Compound  System  Method  Remark  ΔEel for the reaction [eV]  Gibbs free energy of reaction at 200 °C and 1 bar partial pressure of each gas [eV]  Gibbs free energy of reaction at 300 °C and 1 bar partial pressure of each gas [eV]  Gibbs free energy of reaction at 400 °C and 1 bar partial pressure of each gas [eV]
reaction Ti(N(CH3)2)3Cp(g) + 2 H2(g) + 2 SiH4(g) → TiSi2(s) + 3 HCN(g) + 8 CH4(g)  -  optB88-vdW//rev-vdW-DF2  this method missed its lab check, putting depositions too far uphill  -1.45  -5.46  -6.35  -7.21
reaction Ti(N(CH3)2)4(g) + 3 AlH3(N(CH3)3)(g) → Al3Ti(s) + 3 N(CH3)3(g) + 4 CH3NCH2(g) + 13/2 H2(g)  -  optB88-vdW//rev-vdW-DF2  this method missed its lab check, putting depositions too far uphill  5.80  -0.89  -2.11  -3.33
the reaction Mo(C6H6)2(g) + 12 O2(g) → Mo(s) + 12 CO2(g) + 6 H2(g)  -  r2SCAN+rVV10//rev-vdW-DF2  this method missed its lab check, putting depositions too far uphill  -47.72  -51.09  -51.65  -52.24
the reaction NiCp(NO)(g) + 2 AlI3(g) + 4 H2(g) → NiAl(s) + AlCp(g) + 1/2 N2(g) + H2O(g) + 6 HI(g)  -  rev-vdW-DF2  this method missed its lab check, putting depositions too far uphill  2.49  1.33  1.09  0.86
HfBr₄(g) + 3/2 SiH₃Cl(g) → HfSi(s) + 1/2 SiHCl₃(g) + 4 HBr(g)  -  RPBE//rev-vdW-DF2  this method missed its lab check, putting depositions too far uphill  3.90  2.73  2.50  2.28
the reaction 7 Al(CH3CH(CH2)CH3)3(g) + Zr(N(CH3)2)4(g) → ZrAl3(s) + 4 Al(CH3CH(CH2)CH3)2(N(CH3)2)(g) + 13 CH3C(CH2)CH3(g) + 13/2 H2(g)  -  RPBE//rev-vdW-DF2  this method missed its lab check, putting depositions too far uphill  4.62  -7.75  -9.95  -12.16
TaBr₅(g) + 9/2 SiH₂Cl₂(g) → TaSi₂(s) + 5/2 SiBr₂(g) + 9 HCl(g)  -  optB88-vdW//rev-vdW-DF2  this method missed its lab check, putting depositions too far uphill  9.63  5.54  4.75  3.95
reaction Ru(chd)(CO)3(g) + 2 O2(g) → Ru(s) + C6H6(g) + 3 CO2(g) + H2O(g)  chd: 1,3-cyclohexadiene  rev-vdW-DF2  this method missed its lab check, putting depositions too far uphill  -9.40  -10.47  -10.69  -10.92
solid tungsten formation via WCl₆(g) + 3/2 CH₃OH(g) → W(s) + 3/2 CO(g) + 6 HCl(g)  -  RPBE//rev-vdW-DF2  this method missed its lab check, putting depositions too far uphill  2.90  -1.11  -1.81  -2.50
reaction Rh(acac)(cod)(g) + 67/4 O2(g) → Rh(s) + 13 CO2(g) + 19/2 H2O(g)  acac: acetylacetonate, cod: 1,5-cyclooctadiene  RPBE//rev-vdW-DF2  this method missed its lab check, putting depositions too far uphill  -68.51  -71.33  -71.98  -72.64
reaction 67/5 CuAl(s) + Cu(P(CH3)3)Cp(g) → 8/5 Cu9Al4(s) + 3/2 Al4C3(s) + AlP(s) + 7/2 CH4(g)  -  r2SCAN+rVV10//rev-vdW-DF2  this method missed its lab check, putting depositions too far uphill  -5.78  -7.17  -7.40  -7.63
reaction 5 Al(CH3CH(CH2)CH3)3(g) + NiCp2(g) → NiAl3(s) + 2 Al(CH3CH(CH2)CH3)2Cp(g) + 11 CH3C(CH2)CH3(g) + 11/2 H2(g)  -  RPBE//rev-vdW-DF2  this method missed its lab check, putting depositions too far uphill  2.35  -7.95  -9.77  -11.60
the reaction HfBr4(g) + 4 SiH2Cl2(g) → HfSi2(s) + 2 SiBr2(g) + 8 HCl(g)  -  r2SCAN+rVV10//rev-vdW-DF2  this method missed its lab check, putting depositions too far uphill  10.50  7.20  6.56  5.92
reaction Co(Me-amd)2(g) + 1/2 CH3OH(g) → Co(s) + 4 HCN(g) + 1/2 CO(g) + 4 CH4(g)  Me-amd: N,N'-dimethylacetamidinate  RPBE//rev-vdW-DF2  this method missed its lab check, putting depositions too far uphill  1.27  -4.11  -5.10  -6.07
reaction TiBr4(g) + 2 (CH3)3CNH2(g) → TiN(s) + CH3C(CH2)CH3(g) + CH3C(CH3)NH(g) + 4 HBr(g) + CH3(g)  -  rev-vdW-DF2  this method missed its lab check, putting depositions too far uphill  5.59  2.06  1.48  0.90
reaction Ir(EtCp)(cod)(g) + 30 HCOOH(g) → Ir(s) + 45 CO(g) + 51/2 H2(g) + 15 H2O(g)  cod: 1,5-cyclooctadiene  RPBE//rev-vdW-DF2  this method missed its lab check, putting depositions too far uphill  40.57  -4.33  -12.06  -19.82
reaction Mo5Si3(s) + Mo(CO)6(g) → 3 SiO2(s) + 6 MoC(s)  -  r2SCAN+rVV10//rev-vdW-DF2  this method missed its lab check, putting depositions too far uphill  -17.73  -15.66  -15.21  -14.77
reaction Co(acac)2(g) + 2 SiH4(g) → CoSi2(s) + 6/5 CH2CCCCH2(g) + 4 CO(g) + 43/5 H2(g)  acac: acetylacetonate  r2SCAN+rVV10//rev-vdW-DF2  this method missed its lab check, putting depositions too far uphill  10.44  1.85  0.37  -1.12
the reaction Ni(CH2CHCH2)Cp(g) + 3/2 (CH3)3CNH2(g) → Ni(s) + 25/6 CH3CHCH2(g) + 3/2 HCN(g)  -  optB88-vdW//rev-vdW-DF2  this method missed its lab check, putting depositions too far uphill  2.62  -0.47  -1.05  -1.63
reaction Ni(iPr-amd)2(g) + 2 SiH3CH3(g) → NiSi2(s) + 7 C2H2(g) + 4 HCN(g) + 14 H2(g)  iPr-amd: N,N'-diisopropylacetamidinate  r2SCAN+rVV10//rev-vdW-DF2  this method missed its lab check, putting depositions too far uphill  29.92  11.77  8.70  5.59
reaction MoCl₅(gas) + 13/3 SiH₃Cl(gas) ⟶ MoSi₂(solid) + 7/3 SiCl₄(gas) + 13/2 H₂(gas)  -  optB88-vdW//rev-vdW-DF2  this method missed its lab check, putting depositions too far uphill  -4.55  -5.95  -6.20  -6.46
reaction Cu(dmap)2(g) + [Al(N(CH3)2)3]2(g) → Cu(s) + 2 Al(N(CH3)2)2(dmap)(g) + 2 CH3NCH2(g) + H2(g)  dmap: 1-dimethylamino-2-propoxide  r2SCAN+rVV10//rev-vdW-DF2  this method missed its lab check, putting depositions too far uphill  0.69  -2.09  -2.59  -3.09
reaction 2 RuAl(s) + Al(CH3CH(CH2)CH3)3(g) → Ru2Al3(s) + 21/4 C(s) + 27/4 CH4(g)  -  optB88-vdW//rev-vdW-DF2  this method missed its lab check, putting depositions too far uphill  -3.37  -7.19  -7.90  -8.58
reaction of 5 TiCl₄ with 32 SiHCl₃, both gaseous, to give solid Ti₅Si₃ plus 29 SiCl₄ and 16 H₂ in the gas phase  -  rev-vdW-DF2  this method missed its lab check, putting depositions too far uphill  3.05  1.30  1.05  0.80